Compound & Symmetry & Method & Computed band gap [eV] \\
\hline
Tl2ZrS3 & P21/m, monoclinic & HSE06 hybrid DFT & 1.43 \\